{"compound": "Tm3Bi13O24", "space_group": "P1", "method": "r2SCAN meta-GGA", "formation energy [eV/atom]": -1.78}